Calculated properties

compound	space group	system	experiment	method	calculated bandgap [eV]
fluorite-type PtAl2	Fm-3m	-1.2% uniaxial strain along [111]	unstrained PtAl2 (Fm-3m): band gap 0 eV (a metal, no gap)	rev-vdW-DF2	0.00